Computed values

transition-state theory on optB88-vdW//r2SCAN+rVV10 (no better than guessing on published processes) run on bare (001) face of TiSi2 in the C54 structure versus a-SiO2 with an areal OH density of 4.1 nm⁻², initial uptake of Hf(NO3)4 with no inhibitor, precursor pressure at the surface 10 Pa (remark: r2SCAN+rVV10 missed its lab check on sticking probabilities; first steps on ideal surfaces, not a film's selectivity; one patch of a glass that a learned potential made; the slab has a lower form; this approach missed its lab check on selectivity; uptake on TiSi2(001) may be too high) finished: log₁₀ of the uptake-rate ratio of TiSi2(001) to SiO2 at 250 °C = 2.4, log₁₀ of the uptake-rate ratio of TiSi2(001) to SiO2 at 350 °C = 3.0